Computed values

At the band alignment in G0W0 (on r2SCAN's bands) level, the (0 0 1) surface of GeSiS$_3$ (P$\bar{1}$, #2) shows a G0W0 ionization potential of the most stable surface of 5.92 eV and an electron affinity from one-shot GW of 3.48 eV.